Computed values

With PBEsol on HSE06 geometries, we obtain for La-site Ti in hexagonal lanthana (charge +2, spin 1/2, about Cs symmetry, nucleus: La with 7 O at 2.31 to 2.69 Å, 2.67 Å from the atom with the most spin) a net spin on the atom (in its Voronoi cell) of 0.010 electrons.